Tl2CdSnO6 [R3] by DFT (r2SCAN) => effective mass of electrons in the (001) plane 0.14 m₀, me* along c 0.13 m₀
TiCuBaS3 [Cmcm] by r2SCAN shifted to the HSE06 gap => index of refraction for a-polarized light (589 nm) 2.96, refractive index for 589 nm light polarised parallel to the b-axis 2.55, index of refraction for c-polarized light (589 nm) 3.32
TaLaN3 [C2/m] by DFT (r2SCAN) => n(N 2p) per atom summed over filled states 3.9, N 2p-band center vs. VBM (occupied states) -3.25 eV
YPt2GeSi [P4/nmm] by DFT (r2SCAN) => ρ 10.8 g cm⁻³
GaPt2Mg [I4/mmm] by DFT (r2SCAN) => bulk elastic modulus 171 GPa
Rb2ReF6 [P-3m1] by DFT (r2SCAN) => minimum Re–F interatomic distance 1.96 Å, minimum Rb–F interatomic distance 2.92 Å
LaMg2Au4Al [R-3m] by DFT (r2SCAN) => n(La 5d) per atom summed over filled states 2.3, centre of gravity of the occupied La 5d states with respect to the Fermi energy -2.19 eV, n(La 4f) per atom summed over filled states 0.2, centre of gravity of the occupied La 4f states with respect to the Fermi energy -2.27 eV, n(Au 5d) per atom summed over filled states 9.7, centre of gravity of the occupied Au 5d states with respect to the Fermi energy -5.17 eV
RhScY2 [Imm2] by DFT (r2SCAN) => shear modulus G 34.4 GPa, Young's modulus 87.0 GPa, lateral contraction ratio ν 0.27, ρ 5.53 g cm⁻³, inverse volume compressibility 61.0 GPa, universal anisotropy index (5G_V/GR + KV/KR − 6) 0.24
LaBaSe2F [P4/nmm] by r2SCAN+rVV10 => electron effective mass m* 0.47 m₀
Hg2Rb3F9 [P-3m1] by DFT (r2SCAN) => average QTAIM charge of Rb 0.92 e, average QTAIM charge of Hg 1.54 e, average QTAIM charge of F -0.65 e
Nb3Mo13 [Pm-3m] by DFT (r2SCAN) => shear modulus G 115 GPa, Young's modulus 300 GPa, lateral contraction ratio ν 0.31, ρ 9.90 g cm⁻³, inverse volume compressibility 256 GPa, universal anisotropy index (5G_V/GR + KV/KR − 6) 0.36
SrCu2B2O6 [I-42m] by DFT (r2SCAN) => B/G ratio 2.49, speed of sound (longitudinal) 5.44 km s⁻¹, transverse speed of sound 2.78 km s⁻¹, mean sound speed 3.12 km s⁻¹, θ_Debye 402 K, minimum lattice thermal conductivity 1.2 W/m-K